DFT results

Crystal  Functional  Total oscillator strength of the lowest bright exciton [per nm³]  Exciton singlet–triplet splitting [meV]  Oscillator strength f of the lowest-energy bright exciton, maximized over light polarization [per nm³]  BSE-calculated electron–hole binding energy of the lowest-lying spin-singlet exciton [eV]  Energy of the first bright exciton relative to the lowest singlet exciton [meV]  Energy of the first non-dark singlet exciton relative to the lowest singlet [meV]
beta-Zn₂(SeO₃)Cl₂  the Bethe-Salpeter equation (on r2SCAN's bands)  0.38  718.9  1.1  1.187  74  25